Calculated properties

Ca2InSbN [P4/mmm] by r2SCAN -> DOS at the Fermi level (SOC included) 0.16 per eV per atom
Ti2Si2O7 [C2/m] by r2SCAN+U -> energy offset ΔE to the next same-spin valence band 2.51 eV
Nb3VRu4 [P4/mmm] by r2SCAN -> wavelength at the reflectance minimum 620 nm, R at the reflectance dip 57 %
Ge3TeSe2 [Cmc21] by HSE06 -> calculated Eg^dir 0.97 eV, calculated band gap including spin-orbit coupling 0.70 eV, calculated direct band gap with SOC 0.93 eV
Y3P2Te [P63/mmc] by r2SCAN+rVV10 -> absorption cross section per unit volume of a small sphere in water from 400 to 700 nm 11 μm²/μm³, absorption cross section per unit volume of a small sphere in water from 700 to 1350 nm 10 μm²/μm³
SrAg2GeSe2S2 [C2] by r2SCAN -> hole effective mass at 10° from the normal to the bc plane 0.84 m_e, effective hole mass at right angles to that direction 0.33 m_e
MgV2Ir3Sb3 [Cc] by r2SCAN -> dNN(V–Ir) 2.50 Å, dNN(Ir–Sb) 2.58 Å, dNN(Mg–Ir) 2.74 Å
Zr4GaSn [P4/mcc] by r2SCAN -> R(450 nm) 46 %, R(550 nm) 49 %, R(633 nm) 49 %, R(650 nm) 49 %
Ag4I3Br [I-42m] by r2SCAN+rVV10 -> dNN(Ag–Br) 2.71 Å, dNN(Ag–I) 2.81 Å
Gd2SnI2 [P-3m1] by r2SCAN+rVV10 -> hole effective mass in the ab plane 0.63 m_e, mh* along c 13 m_e
Sr2Pt2Au [Immm] by r2SCAN -> N_4d(EF) of Sr in states/(eV·Sr atom) 0.22, N_5d(EF) of Pt in states/(eV·Pt atom) 0.24, N_5d(EF) of Au in states/(eV·Au atom) 0.10
Y5Pd2Te [I4/mcm] by r2SCAN -> formation energy -0.85 eV per atom